First-principles data

| crystal | space group | method | volume [Å³ per atom] |
|---|---|---|---|
| VCo4Zn3 | P4/mmm | DFT (r2SCAN) | 11.7 |
| Sc5Sb3 | #193 | DFT (r2SCAN) | 22.9 |
| SmTmO3 | #62 | r2SCAN+rVV10 | 13.9 |
| BaRuB | #129 | DFT (LDA) | 24.6 |
| Au2HgGa2 | #194 | DFT (r2SCAN) | 20.5 |
| LiSrN | #131 | rev-vdW-DF2 | 17.9 |
| hafnium oxysulfide | #198 | DFT (r2SCAN) | 15.3 |
| LaPdHg | P-62m | DFT (r2SCAN) | 23.8 |
| Li3MgGa2 | #12 | DFT (r2SCAN) | 17.3 |
| Rh3Te8 | #148 | DFT (r2SCAN) | 25.0 |
| YSbTe | P4/nmm | r2SCAN+rVV10 | 27.9 |
| Sc5S6 | C2/m | DFT-PBEsol | 18.3 |